Computed values

Compound; Space group; Case; Functional; Remark; Result; experiment
BaPd2Sb2; P4/nmm, tetragonal; (100) surface plane, 7.1 Å film; HSE12s; -; work function 3.81 eV; -
SrIr2Ge2; I4/mmm, tetragonal; substitutional Ru impurity at the Ir site (RuIr), 1 in 10; AM05; doubtful: it includes the strain energy of another functional's geometry; substitution energy 0.22 eV; -
Co7Ga3; C2/m, monoclinic; -; PBEsol; -; shortest distance between two atoms 2.370 Å; -
wolframite-type MgMoO4; -; (110) surface plane, 10.9 Å film; HSE06; -; "mean distance to the nearest neighbour 1.817 Å; distance between the film's outermost nuclei 11.21 Å; shortest distance between two atoms 1.714 Å"; -
SrSc2TiO6; Pmn21, orthorhombic; substitutional Y impurity at the Sr site (YSr), 1 in 4; r2SCAN+D3(BJ)-ATM; -; "net spin moment of the cell 1 μB; largest spin moment on one atom 0.633 μB"; -
AuAg5; P4/mmm; (110) surface, 6.1 Å film; HISS; doubtful; work function 4.27 eV; -
HfPd14Al; P4/mmm, tetragonal; neutral Pd vacancy (VPd) (site 2 of 5), 32-atom cell; r2SCAN+SOC; -; density of states within about 0.4 eV of the Fermi level 0.924 states/eV per atom; -
PbGeTeO6; P312; V substituting for Te, 1 in 6; PBEsol; -; substitution energy -2.83 eV; -
CaMg11Pd; P-1; neutral Mg vacancy (next to 2 Ca, 9 Mg and 1 Pd), 26-atom cell; PBEsol; -; density of states within about 0.4 eV of the Fermi level 0.501 states/eV per atom; -
SrN6; Fddd, orthorhombic; -; HSE06; -; volume 15.2 Å³/atom; -
Rh8Ni; I4/mmm; (110) surface, 5.6 Å film; r2SCAN+rVV10; -; work function 5.06 eV; -
CrRh2; -; (001) thin film, about 11 Å thick; TM; -; theoretical band gap 0.00 eV; -
YGa3; R-3m; (0001) surface, 9.2 Å film; WC; doubtful: it includes the strain energy of another functional's geometry; surface energy 1.17 J/m2; -
Hf3TiS5Se3; -; neutral Se vacancy (site 3 of 3) in a sheet, 36-atom cell, from the pure elements; LDA; doubtful: it includes the strain energy of another functional's geometry; formation energy 2.60 eV; -
CaMg2Cu2; Cmc21, orthorhombic; (110) surface plane, 8.1 Å film; PBEsol; -; theoretical band gap 0.00 eV; -
Ni2AuCu; I-4m2; neutral Au vacancy, 32-atom cell; PBEsol; -; "density of states within about 0.4 eV of the Fermi level 1.322 states/eV per atom; spin polarisation near the Fermi level -39.29 %; net spin moment of the cell 6.03 μB; largest spin moment on one atom 0.424 μB"; -
ordered MgBr0.5I1.5; Pm, monoclinic; -; rVV10; -; "hole mass (harmonic mean over directions) 0.672 m_e; shear modulus (Hill average) 10.21 GPa; Young's modulus (Hill average) 26.11 GPa; Poisson's ratio (Hill average) 0.278"; -
LaScNi4; P6/mmm, hexagonal; -; PBEsol; -; formation energy -0.31 eV/atom; -
FeCo4Ni4; I4/mmm, tetragonal; (001) surface plane, 5.2 Å film; HISS; -; "density of states within about 0.2 eV of the Fermi level 0.166 states/eV per atom; spin polarisation near the Fermi level 65.59 %; largest spin moment on one atom 3.441 μB"; -
Ta3In; -; (110) thin film, about 7 Å thick, with Pb for the outermost In; HSE06; -; work function 4.58 eV; -
TiTaIr2Co4; Pmm2; neutral Ta-on-Ti antisite, 32-atom cell; r2SCAN; -; density of states within about 0.4 eV of the Fermi level 0.796 states/eV per atom; -
Ba4Sn2Bi5; P-1, triclinic; neutral O in an interstitial position (O_i), 33-atom cell, from the pure elements; MACE-MPA-0 (machine-learned potential); -; formation energy -3.37 eV; -
Be2Ru; P63/mmc, hexagonal; -; HSE06; -; theoretical band gap 0.00 eV; Be2Ru (phase not stated): band gap 0 eV (a metal, no gap)
Ni7Al; I4/mmm, tetragonal; (100) surface plane, 5.2 Å film; r2SCAN+rVV10; -; magnetic moment 0.54 μB/atom; -